DFT results

r²SCAN+rVV10 run on Pt(111)/w-AlN(0001)/Pt(111) capacitor in short circuit, 8 cation planes thick, fcc Pt strained to fit the film, abrupt single-domain model, with 1 N removed and 1 O added for each outermost cation at its top interface, polarized toward the top interface, at the interface that the polarization points away from (remark: not checked against measurements; an electrode reconstructed) finished: vertical distance between the outermost film cations and the electrode's surface plane = 2.62 Å, interface-plane rumpling on the electrode side = 0.35 Å, areal Bader charge density of the nearer half of the electrode = 1.04 e/nm², mean QTAIM charge of the outermost N atoms in the film = -1.97 e, greatest out-of-plane protrusion of the film's N atoms past its interfacial cation layer = 0.49 Å
DFT (PBEsol) run on Rh [Fm-3m], random distribution of Ag on the Rh sublattice, 2.9 for every 100 atomic sites of the perfect crystal finished: typical nearest-neighbor distance d(Ag–Ag) = 4.18 Å, typical distance d(Ag–Rh) to the closest Rh atom = 2.70 Å, typical nearest-neighbor distance d(Rh–Rh) = 2.65 Å
r²SCAN+rVV10 run on initially clean W(110) after adsorption of 1.2 I atoms per nm², in-plane supercell area: 0.85 nm2 finished: mean net atomic charge (Bader) of added I with 3 W neighbors = -0.41 e, mean I-W bond distance for added I coordinated to 3 W = 2.848 Å
transition-state theory on RPBE with PBEsol's prefactor run on Sn/Pd(111) (single adatom, B step, triangular microfacet) (remark: the same calculation in r2SCAN+rVV10 missed its lab check on barriers; the slab's magnetism may be an artefact; the prefactor is assumed, and may be tenfold off) finished: step-edge exchange rate per path for adatom descent at 25 °C = 7.6e+08 s⁻¹, step-edge exchange rate per path for adatom descent at 100 °C = 3.6e+09 s⁻¹, step-edge exchange rate per path for adatom descent at 250 °C = 2.1e+10 s⁻¹, step-edge exchange rate per path for adatom descent at 400 °C = 5.7e+10 s⁻¹
LDA on r²SCAN+rVV10 geometries run on (001)-oriented polar orthorhombic Hf₀.₅Zr₀.₅O₂ (space group Pca2_1) between short-circuited (110)-oriented molybdenum electrodes, 8 cation planes thick, ordered alloy, bcc Mo strained to fit the film, single domain, polarization counted from cubic fluorite, with Sn in place of all the outermost cations at its top interface, polarized away from the top interface (remark: the same calculation in HSE06 missed its lab check; an interface reacted) finished: Φn (P pointing away from the interface) = 2.09 eV, Schottky barrier for electrons ΦBn (P toward the contact) = 1.21 eV, hole injection barrier at the electrode from which the polarization points away = 1.88 eV, hole injection barrier at the electrode to which the polarization points = 2.76 eV
rev-vdW-DF2 on r²SCAN+rVV10 geometries run on hydrogenated amorphous SiCN with 21 atomic percent hydrogen (simulated as Si₄₆N₃₂C₂₆H₂₈), reaction Si-H + HBr → Si-Br + H2 of one molecule with one Si-H bond, lowest identified by screening such bonds (remark: barely checked against measurements; the glass is a bond-switching model; this glass's gap and easiest reactions may be those of defects; probably about 0.2 eV too low, to judge by coupled cluster on molecules; the molecule may have easier ways to react) finished: TS energy (relative to the isolated molecule and bare glass) = -0.10 eV
transition-state theory on rev-vdW-DF2//r²SCAN+rVV10 run on hydroxylated (-111) surface of monoclinic HfO₂, bearing 2.3 terminal and 2.3 bridging OH groups per square nanometre, reaction Cr(CO)6 → Cr(CO)5* + CO (neutral ligand's displacement), 1.31 nm² simulation cell (remark: not checked against measurements; the barrier may be largely the molecule's release from another site) finished: base-10 logarithm of the per-site rate (s⁻¹, per free site) of barrier crossing from the gas at 1 Torr and 100 °C = -11.9, base-10 logarithm of the per-site rate (s⁻¹, per free site) of barrier crossing from the gas at 1 Torr and 200 °C = -9.0, base-10 logarithm of the per-site rate (s⁻¹, per free site) of barrier crossing from the gas at 1 Torr and 300 °C = -7.2, base-10 logarithm of the per-site rate (s⁻¹, per free site) of barrier crossing from the gas at 1 Torr and 400 °C = -5.8
r²SCAN+rVV10//rev-vdW-DF2 run on surface decomposition of AlH(CH₃)₂Cl* to AlH(CH₃)₂* + Cl* on the Al termination of Ni₂Al₃(10-11) (remark: this method puts whole depositions too far uphill) finished: ΔE_rxn (species adsorbed separately) = -0.11 eV
DFT (PBEsol) run on ZrSiO₄ [I4₁/amd], platinum diffusing interstitially, path: the lowest for long-range travel along one line, charge 0 (remark: a rival form or path lies close; not checked against measurements) finished: migration volume (positive if pressure raises the barrier) = 1.8 Å³, slope of migration energy vs. tensile biaxial strain in the (001) plane = -63 meV/%, (∂Em/∂ε)_min over orientations, uniaxial stress along [100], tension positive = -39 meV/%, highest change in migration barrier per unit tensile strain over all orientations, uniaxial stress along [100] = -21 meV/%
ωB97M-V/C-PCM//B3LYP-D4 run on aqueous-phase acid hydrolysis by H₃O⁺ of the Si–O linkage in hafnium silicate modeled as the cluster SiF₃-OHf(OH)₃, with 3 extra explicit water molecules and 1 M etchant, via an associative route (remark: this method missed its lab check; the change with temperature is unreliable; the metal has fewer neighbors than in many solids, so may react far more easily than its film; the metal may hold too few waters; forms with a further bridge, which can be much lower, were left out) finished: log10 of the per-bond transition state theory rate in s⁻¹ at 80 °C in 1 M etchant = 3.8, log10 of the per-bond transition state theory rate in s⁻¹ at 160 °C in 1 M etchant = 5.3
r²SCAN+rVV10 + spin-orbit coupling run on OH on Se's site in free-standing monolayer WSe2 (2H) under 2% biaxial compression (remark: such values missed their lab check) finished: (1+/0) defect level above the top of the valence band = 0.89 eV, donor ionization energy (1+/0) = 0.53 eV, absolute (+1/0) transition level (vacuum level = 0) = -4.13 eV, acceptor ionization energy (0/1-) = 1.47 eV, (0/1-) defect level below the bottom of the conduction band = -0.04 eV, absolute (0/-1) transition level (vacuum level = 0) = -3.56 eV
transition-state theory with Eckart tunneling on PW6B95-D3(BJ)//ωB97X-D3(BJ) run on the gas-phase protolysis SiHF2CH3 + HF → SiHF3 + CH4 (remark: the same calculation in ωB97M-V missed its lab check on rates) finished: log10 of the bimolecular rate constant in cm³/(molecule·s) at 100 °C (high-pressure limit) = -31.5, log10 of the bimolecular rate constant in cm³/(molecule·s) at 200 °C (high-pressure limit) = -27.8, log10 of the bimolecular rate constant in cm³/(molecule·s) at 300 °C (high-pressure limit) = -25.2, log10 of the bimolecular rate constant in cm³/(molecule·s) at 400 °C (high-pressure limit) = -23.4
LC-ωPBE-D3(BJ)/SMD//B3LYP-D4 run on the aqueous cleavage of the Si-N bond of Si(NH2)2(OH)-NH2 (a cluster model of silicon nitride) by two HF, 3 further explicit waters, etchant at 1 mol/L, its parts already together, associative path (remark: this method missed its lab check; the change with temperature is unreliable; ωB97M-V's Si-N barriers are far below those from measured etch rates) finished: log₁₀(k_TST/s⁻¹) per bond (80 °C, [preassociated etchant] = 1 M) = 5.2
r²SCAN molecular dynamics run on rearranged form of amorphous Al2O3 with OH, then modified (added HF: 3.6 per nm²), recoil ejection of AlF from the surface, kick along the outward normal to the group AlF as a whole with ligands that it shared with its neighbours, which has 5 Al-O and 1 F-Al bonds to the surface and whose Al lies 3.63 Å below the highest atom, 1.11 nm² cell at 0 K, one trajectory after a recoil of 24.94 eV (remark: a learned potential made the glass) finished: increase in potential energy at t = 52.89 fs = 13.60 eV, increase in potential energy at t = 68.97 fs = 15.52 eV, increase in potential energy at t = 90.73 fs = 16.77 eV, increase in potential energy at t = 127.37 fs = 16.35 eV
BEEF-vdW on rescaled rev-vdW-DF2 geometries run on S substituting for one Ti atom 0.2 Å below the (100) surface of TiN, structural relaxation displaces sulfur from the site (remark: the same calculation in rev-vdW-DF2 missed its lab check on pure metals; run without spin, though it may be magnetic; metastable, as the impurity lies over 1 eV lower away from the site) finished: substitution energy of S for Ti (S referenced to gas-phase H₂S minus H₂, Ti to solid Ti) = 4.53 eV, energy change on moving the impurity to this site from an equivalent site 4.2 Å below the surface = -2.88 eV
PBEsol on HSE06 geometries run on monoclinic ZrO2 [P21/c], C on O's site next to Hf on Zr's site, charge +3, spin 1/2, on the O site with 3 Zr at a mean 2.09 Å, about C1 symmetry finished: total net spin on carbon atoms = 0.46 electrons, total net spin on hafnium atoms = 0.05 electrons, total net spin on oxygen atoms = 0.32 electrons, total net spin on zirconium atoms = 0.16 electrons